| Crystal | Space group | Case | Functional | Remark | Quadrupole coupling eQVzz/h of ⁶¹Ni [MHz] |
|---|---|---|---|---|---|
| disilicon dinitride oxide | Cmc2₁, #36 | Ni atom occupying a Si lattice site (NiSi), charge 0, spin 2, about C1 symmetry, nucleus: Ni with 1 O at 1.77 Å and 3 N at 1.84 to 1.90 Å, part of the defect and with the most spin | DD-PBE0 on HSE06 geometries | not checked against measurements | -21.5 |